Simulation summary

O-vacancy–N complex near the interface of non-crystalline Al2O3 on ZnO(11-20), 0.5 Å into the ZnO from interface 1
functional: r²SCAN
remark: one site in one model; one charge is only metastable; the same calculation in HSE06 missed its lab check
transition level above valence band of ZnO (+1/0): -0.21 eV